ScGa5As [I-4m2] / r2SCAN meta-GGA / energy of formation -0.34 eV/atom
BaTa3Zn5 [P2/c] / r2SCAN meta-GGA / energy of formation -0.10 eV/atom